Calculated properties

CaPb2SnTe4 (space group P4/mmm) | PBEsol | frequency of the lowest Γ-point optical mode (negative values denote imaginary frequencies): 23.64 cm⁻¹
HfRh4Zn2Ga (space group P4/mmm) | PBEsol | heat of formation: -0.7 eV per atom